r2SCAN+rVV10 run on cluster of 2 Al atoms on bare CoSi2(111) ending in Si-Co-Si, minimum-energy surface-parallel geometry finished: minimum intra-cluster Al-Al bond length = 2.59 Å, closest contact with a surface Co atom = 2.40 Å, overall charge state of the cluster from Bader charge analysis = 2.37 e, μ_spin(cluster), Hirshfeld = 0.0 μ_B, binding energy of the cluster to the surface, relative to the free cluster in the same frozen geometry (positive if bound) = 6.37 eV
GGA-PBEsol run on Al_2 cluster on the clean RuO2(110) surface, minimum-energy surface-parallel geometry (remark: the slab's magnetism may be an artefact) finished: minimum intra-cluster Al-Al bond length = 2.95 Å, closest contact with a surface O atom = 1.85 Å, overall charge state of the cluster from Bader charge analysis = 3.49 e, μ_spin(cluster), Hirshfeld = 0.0 μ_B, binding energy of the cluster to the surface, relative to the free cluster in the same frozen geometry (positive if bound) = 8.53 eV